DFT results

nitrogen vacancy (V_N) in the vicinity of the Al2SiO5/GaN(0001) interface, GaN (0001) Ga-face against Al2SiO5, interface 1, 1.5 Å into GaN, site bonded to 4 Ga / HSE06 (remark: one site in one model; the defect moves or rebonds away from this site; this method missed its lab check) / A_iso(69Ga) of the atom with the highest spin population, q = +2 4492.7 MHz
oxygen vacancy near the a-SiO2/β-Ga2O3(-201) interface, 2.9 Å into the β-Ga2O3 layer from interface 1, site with 4 gallium neighbours / HSE06 (remark: one site in one model; this method missed its lab check) / A_iso(69Ga) of the atom with the highest spin population, q = +1 2059.2 MHz
V_As near the interface of coherently strained Al0.25Ga0.75As on GaAs(001), distance from interface 1 into GaAs = 9.2 Å, 4 bonds to Ga / HSE06 (remark: one site in one model; the defect moves or rebonds away from this site; this method missed its lab check) / A_iso(69Ga) of the atom with the highest spin population, q = -2 -151.8 MHz
N vacancy with added F near the interface of Si3N4 on the polar faces of GaN, at a depth of 3.9 Å in GaN, measured from interface 1 between its Ga face (0001) and Si3N4 / HSE06 (remark: one site in one model; this method missed its lab check) / A_iso(69Ga) of the atom with the highest spin population, q = +1 2086.6 MHz